Simulation summary

crystal & space group & method & result \\
\hline
monoclinic Ca₃Ni₄Ga₇ intermetallic & C2/m & r²SCAN & interband contribution to ε2 at 0.5 eV 94; interband contribution to ε2 at 0.75 eV 64; interband contribution to ε2 at 1 eV 41; interband contribution to ε2 at 1.25 eV 31; interband contribution to ε2 at 1.5 eV 26; interband contribution to ε2 at 2 eV 19 \\
Sc4InGaC2 & P-6m2 & r²SCAN & interband contribution to ε2 at 3 eV 8.6; interband contribution to ε2 at 5 eV 8.4 \\